Computed values

According to r²SCAN+rVV10, Pb3Te2S in Immm has an electron DOS effective mass of 0.40 m_0, a Nc at 300 K of 6.4e+18 per cm³, an energy of the next conduction band above the lowest one of 0.73 eV, a hole effective mass of 0.16 m_0, a mh* (DOS) of 0.32 m_0 and an effective density of states in the valence band at 300 K of 4.6e+18 per cm³. At the r²SCAN+rVV10 level, Br₅GaNa₄ in C2/m shows an electron DOS effective mass of 2.2 m_0, a Nc at 300 K of 8.1e+19 per cm³, an energy of the next conduction band above the lowest one of 0.26 eV, a hole effective mass of 1.9 m_0, a mh* (DOS) of 2.8 m_0 and an effective density of states in the valence band at 300 K of 1.2e+20 per cm³.